MACE-MPA-0 (machine-learned potential) gives trigonal Al2 Hf3 Mo1 (P-3m1) an atomic volume of 18.3 Å³ per atom.
r2SCAN+rVV10 predicts that trigonal Sb2 Sn2 Te5 (P-3m1) has a unit-cell parameter a of 4.366 angstrom, a lattice constant c of 17.64 angstrom, a density ρ of 6.383 g/cm³ and a mean NN distance of 3.076 angstrom.
PBEsol gives beta-PbO2 (P42/mnm) (-2.4% biaxial strain in the (100) plane) a lattice constant c of 3.332 angstrom, a density ρ of 9.447 g/cm³, a mean NN distance of 2.164 angstrom, a shortest O–neighbor distance in the first coordination shell of 2.164 angstrom, a largest O–ligand distance in the first coordination shell of 2.192 angstrom and an out-of-plane strain normal to (100) of 3.493 %. As measured, unstrained PbO2 (plattnerite (tetragonal), P42/mnm) has a density of 9.4 g/cm³. As measured, unstrained PbO2 (rutile type, P42/mnm) has a = 4.94, c = 3.36 Å.
HSE06 gives monoclinic Na1 Rb1 S2 Zn1 (C2/c) (+3.6% shear strain between [010] and [100]) a theoretical lowest direct band-gap energy E_dir of 3.419 eV.
r2SCAN predicts that tetragonal Al2 Ge1 S1 (I-42d) (-1.5% biaxial strain in the (110) plane, other dimensions held) (remark: without LO-TO splitting) has a highest Γ-point phonon frequency of 410 cm-1.
HSE06 gives cubic Mg1 S4 Zn3 (P-43m) an atomic volume of 20.6 Å³ per atom.
GW (G₀W₀@r2SCAN) predicts that hexagonal As1 B1 Ga1 N1 (P-6m2) (+0.5% biaxial strain in the (0001) plane) has a theoretical lowest direct band-gap energy E_dir of 0.608 eV.
HSE06 gives tetragonal Ag1 Bi2 La1 (P4/nmm) a density of electronic states g(E) within roughly 0.2 eV on either side of the Fermi level of 0.245 states/eV per atom, a modulus of rigidity (Hill average) of 26.91 GPa, an E_Hill of 69.92 GPa, an elastic tensor component C11 of 97.56 GPa, an elastic tensor component C12 of 41.97 GPa and an elastic tensor component C13 of 48.78 GPa.
r2SCAN predicts that Ba3FeBi2O9 (P-3m1) (remark: doubtful: two programs disagree under PBEsol) has a lowest zone-center optical phonon frequency (negative if imaginary) of 73.36 cm-1.
PBEsol gives tetragonal Li2 O4 Pb1 Zn1 (I-42m) a bulk modulus K of 76 GPa.
r2SCAN gives rhombohedral N2 Si1 Zn1 (R-3m) a unit-cell parameter a of 2.821 angstrom, a lattice constant c of 14.91 angstrom, a density ρ of 5.889 g/cm³, a mean NN distance of 1.986 angstrom, a shortest Zn–neighbor distance in the first coordination shell of 2.199 angstrom and a largest Zn–ligand distance in the first coordination shell of 2.199 angstrom.
PBEsol gives zinc-blende CdO (at 3 GPa) a theoretical band gap of 0.00 eV. In experiments on CdO (phase not stated) at ambient pressure, the band gap is 0.84 eV (indirect).
PBE0 predicts that tetragonal Al2 Si1 Te1 (I-42d) (+2.25% shear strain between [001] and [100]) has a lowest zone-center optical phonon frequency (negative if imaginary) of 80.52 cm-1.
OFR2 gives tetragonal Au1 Ba1 Ge2 In1 (I4mm) an enthalpy of formation of -0.49 eV atom⁻¹.
LDA gives face-centered cubic Au (-3% biaxial strain in the (111) plane) a density of electronic states g(E) within roughly 0.2 eV on either side of the Fermi level of 0.274 states/eV per atom, a mean magnitude of the group velocity on the Fermi surface of 13.74 10⁵ m/s, a directionally averaged bare plasma frequency of 9.150 eV, a basal-plane Drude plasma energy ħω_p of 9.251 eV, a Drude plasma energy ħω_p along the c axis of 8.945 eV and a directionally averaged resistivity–mean free path product of 8.149 10⁻¹⁶ Ω m². Measurements on unstrained Au (Fm-3m) find a plasma energy of 9.02 eV (Drude fit to measurements, epsilon infinity taken as 1), a plasma energy of 9.01 eV (unscreened Drude value) and a plasma energy of 9.03 eV.
GAM gives triclinic Br1 Cl4 Hf2 I3 (P1) an average high-frequency dielectric constant of 3.643 and a polarization-averaged long-wavelength refractive index of 1.909.